SiC (space group Amm2), +1% biaxial strain in the (001) plane; DFT-PBE; strain energy Es 2.568 meV atom⁻¹; ⟨σ∥⟩ (tension positive) 3.597 GPa
2H-SnS2 (space group P-3m1), +0.8% biaxial strain in the (0001) plane; BLYP+D3(BJ) (remark: doubtful: it relaxed to a cell whose proportions differ from the given one's by over 8%); strain energy Es 1.140 meV atom⁻¹; ⟨σ∥⟩ (tension positive) 0.994 GPa
Cu4OS (space group P-43m), uniaxial strain ∥ [111]: -2%; DFT-PBE; strain energy Es 0.415 meV atom⁻¹
ZrCs2F4Br2 (space group P4/mmm), uniaxial strain ∥ [001]: +2%; DFT-PBEsol; strain energy Es 0.554 meV atom⁻¹; uniaxial stress (tension positive) 0.303 GPa
rutile SnO2, +3% equibiaxial strain in (001), other strain components zero; PW91; strain energy Es 21.04 meV atom⁻¹; ⟨σ∥⟩ (tension positive) 7.968 GPa
Rh2CuN2Cl2 (space group R3m), (11-20)-plane biaxial strain: +1.5%; PET-OMAD-S (machine-learned potential); strain energy Es 3.526 meV atom⁻¹; ⟨σ∥⟩ (tension positive) 2.689 GPa
Si4C3Ge (space group Pm), (001)-plane biaxial strain: +1%; PET-MAD-S 1.6 (machine-learned potential); strain energy Es 2.998 meV atom⁻¹; ⟨σ∥⟩ (tension positive) 3.727 GPa
NaCl-type BaTe, uniaxial strain ∥ [111]: -4.5%; PET-OMat-S (machine-learned potential); strain energy Es 7.918 meV atom⁻¹; uniaxial stress (tension positive) -1.191 GPa
SiSn (space group F-43m), -1% uniaxial strain along [111]; GFN1-xTB (tight binding); strain energy Es 0.622 meV atom⁻¹; uniaxial stress (tension positive) -0.742 GPa
intermetallic PdNiAu2Sn4 (space group P-3m1), (0001)-plane biaxial strain: +1.2%; MACE-MPA-0 (machine-learned potential); strain energy Es 2.764 meV atom⁻¹; ⟨σ∥⟩ (tension positive) 1.717 GPa
BaPbZr2O6 (space group Amm2), -2.4% biaxial strain in the (001) plane; PET-OMat-S (machine-learned potential); strain energy Es 12.95 meV atom⁻¹; ⟨σ∥⟩ (tension positive) -5.378 GPa
LaYNb2O8 (space group C2), +4.5% biaxial strain in the (010) plane, other dimensions held; MACE-MPA-0 (machine-learned potential); strain energy Es 47.12 meV atom⁻¹; ⟨σ∥⟩ (tension positive) 10.50 GPa
HfSrC3N6 (space group R3), shear strain of +1.5% between the [0001] and [1-100] directions; PET-OMAD-S (machine-learned potential); strain energy Es 0.260 meV atom⁻¹; shear stress τ 0.354 GPa
scandium indium nitride ScIn2N3 (space group Cmc21), uniaxial strain ∥ [001]: +0.5%; DFT (r2SCAN); strain energy Es 0.121 meV atom⁻¹; uniaxial stress (tension positive) 0.627 GPa
WMo3N2 (space group C2/m), -1% biaxial strain in the (010) plane; SevenNet-l3i5 (machine-learned potential); strain energy Es 3.107 meV atom⁻¹; ⟨σ∥⟩ (tension positive) -4.196 GPa
scandium barium niobium oxide ScBa2NbO6 (space group P4/mmm), (001)-plane biaxial strain: -0.8%; DFT-PBE; strain energy Es 1.853 meV atom⁻¹; ⟨σ∥⟩ (tension positive) -2.640 GPa
Sb2Ge3O9, 2D slab, uniaxial strain of +1.5% in the sheet plane, transverse to the shortest primitive vector, no Poisson relaxation; SevenNet-l3i5 (machine-learned potential); strain energy Es 0.447 meV atom⁻¹; uniaxial stress as force per unit width (positive for tension) 0.291 N/m
ordered In0.5Ga0.25Al0.25N (space group Cm), +2.25% uniaxial deformation along [100], cell otherwise fixed; GFN1-xTB (tight binding); strain energy Es 3.255 meV atom⁻¹; uniaxial stress (tension positive) 3.162 GPa
ordered In0.25Ga0.75As (space group Amm2), (001)-plane biaxial strain: +4.5%; DFT-PBEsol; strain energy Es 26.31 meV atom⁻¹; ⟨σ∥⟩ (tension positive) 3.780 GPa
GeSi2O6 (space group C2), +1.2% uniaxial strain along [001]; DFT (LDA); strain energy Es 0.607 meV atom⁻¹; uniaxial stress (tension positive) 1.295 GPa
Sc5N4P (space group I4/m), (001)-plane biaxial strain: +0.75%; PET-MAD-S 1.6 (machine-learned potential); strain energy Es 1.750 meV atom⁻¹; ⟨σ∥⟩ (tension positive) 2.892 GPa
BaSr3Si4N8 (space group Cm), +3% biaxial strain in the (001) plane, other dimensions held; CHGNet 0.3.0 (machine-learned potential); strain energy Es 14.01 meV atom⁻¹; ⟨σ∥⟩ (tension positive) 4.810 GPa
zinc sulfide ZnS (space group P3m1), +2.4% uniaxial deformation along [1-100], cell otherwise fixed; Stillinger-Weber (force field); strain energy Es 3.526 meV atom⁻¹; uniaxial stress (tension positive) 2.368 GPa
ordered K1.5Na0.5CrO4 (space group P-3m1), (10-10)-plane biaxial strain: +2%; DFT-PBEsol; strain energy Es 1.742 meV atom⁻¹; ⟨σ∥⟩ (tension positive) 0.852 GPa